{"formula": "orthorhombic NbSb2O7F", "sg": "Cmmm, no. 65", "xc": "DFT (LDA)", "remark": "doubtful: the cell and its end members may not have kept one structure", "energy of mixing from Sb3O7F and Nb3O7F in the Cmmm structure [meV/atom]": 66.40}